crystal & symmetry & system & theory & remark & net spin on the atom (in its Voronoi cell) [electrons] \\
\hline
elemental silicon-I & - & As interstitial (As_i), charge 0, spin 1/2, about Cs symmetry, nucleus: Si with 4 Si at 2.36 to 2.39 Å, 3.04 Å from the atom with the most spin, mean of 2 alike & r2SCAN on HSE06 geometries & - & 0.021 \\
4H-SiC & P63mc & vacancy of Si next to interstitial H, 4H polytype, charge 0, spin 3/2, on the hexagonal site of Si, about C3v symmetry, nucleus: Si with 4 C at 1.88 to 1.89 Å, 4.61 Å from the atom with the most spin, mean of 3 alike & PBEsol on HSE06 geometries & a state with opposed spins is lower; not HSE06's ground state & 0.008 \\
ferroelectric orthorhombic hafnium(IV) oxide & - & O-H pair (O_i–H_i), charge 0, spin 1/2, about C1 symmetry, nucleus: Hf with 8 O at 2.09 to 2.58 Å, 2.12 Å from the atom with the most spin & DD-PBE0 on HSE06 geometries & this charge is never the stable one; the electron may be partly the host's own & -0.001 \\